[r2SCAN+rVV10] anatase TiO₂ supercell of 16 formula units with 2 Ti replaced by In and 1 O vacancy, lowest-energy configuration found, zero stress, space group Pm (remark: not checked against measurements): mean titanium–ligand distance = 1.939 Å, minimum bond length around Ti = 1.755 Å, effective number of nearest neighbors around Ti = 5.8, greatest distance of any Ti atom from its ideal site = 0.28 Å, mean indium–ligand distance = 2.092 Å, minimum bond length around In = 2.036 Å
[HSE06 on r2SCAN geometries] amorphous In-Ga-Zn-O (In:Ga:Zn = 1:2:1), Ga atom (bonded to 4 O; 3.57 Å from the defect) at interstitial H (charge -1; as a hydroxyl; nearest metals Ga at 2.5 Å, Ga at 2.6 Å, Zn at 2.6 Å, In at 2.8 Å and Ga at 2.8 Å) (remark: such values missed their lab check; a learned potential made the glass; it may ionize in a larger cell; metals trap two of the electrons, and in HSE06 such forms are almost never as stable as charge +1; the sign means little, as η is near 1): gallium-71 quadrupolar coupling C_Q = 15.1 MHz
[r2SCAN+rVV10] bare Ir(111), surface Ir atom (bonded to 9 Ir, and to C of the adsorbate; 0.2 Å above the adsorbate-free surface's top heavy atom) beside intact adsorbed MgCp2, coverage 0.98 per nm² (remark: partly dissociated, with a bond stretched by over 18%): d_min(Ir–Ir) = 2.73 Å, maximum Ir–Ir bond length = 2.78 Å, r(Ir_surf–C_ads) = 2.19 Å
[transition-state theory on r2SCAN-D4//PBE0-D3(BJ)] gas-phase reaction GaCl2(NHiPr) → GaCl2(NH2) + propene (remark: not checked against measurements; the program warned about an electronic state): common logarithm of the unimolecular rate coefficient in the high-pressure limit (s⁻¹), 200 °C = -16.9, common logarithm of the unimolecular rate coefficient in the high-pressure limit (s⁻¹), 300 °C = -11.6, common logarithm of the unimolecular rate coefficient in the high-pressure limit (s⁻¹), 400 °C = -7.8